First-principles data

1. Sc8Ag2Al in C2/m: r²SCAN atomic volume 22 A^3/atom
2. calcium niobium oxide (Ca₃NbO₆) in P2₁/c: r²SCAN Drude plasma frequency 0.63 eV, Fermi-surface rms average of v_F 0.98 ×10⁵ m/s, resistivity–mean free path product (ρλ) 133 ×10⁻¹⁶ Ω m², ħω_p,min 0.50 eV, largest principal plasma frequency 0.82 eV, ρλ along the most favorable axis 85.0 ×10⁻¹⁶ Ω m²
3. sodium lead scandium chloride (NaPbScCl₆) in P3̄1c: r2SCAN+rVV10 shifted to the HSE06 gap long-wavelength index of refraction 1.85, optical dielectric constant 3.42, n(589 nm) 1.90, long-wavelength birefringence 0.068, optical anisotropy Δn (589 nm) 0.077, Abbe number V_d 27
4. cesium thallium lead chloride (CsTlPb₂Cl₆) in Amm2: r2SCAN+rVV10 effective mass of electrons along the crystallographic a axis 0.17 m_0, electron effective mass m_e* along the b direction 1.3 m_0, effective electron mass in the c direction 4.1 m_0
5. YPtAuGa₂ intermetallic in P4/nmm: r²SCAN minimum Pt–Ga interatomic distance 2.41 angstrom, minimum Au–Ga interatomic distance 2.59 angstrom, minimum Y–Pt interatomic distance 3.22 angstrom
6. Rb3KTc2O8 in P-3m1: HSE largest absolute integrated magnetization in any Tc atomic sphere 0.42 μ_B
7. lanthanum rhodium arsenide (La₂Rh₃As) in R3̄m: r²SCAN electronic density of states at the Fermi level N(E_F) 0.65 per eV per atom
8. RhPdAl₂ intermetallic in P4/mmm: r²SCAN minimum Pd–Al interatomic distance 2.61 angstrom, minimum Rh–Al interatomic distance 2.61 angstrom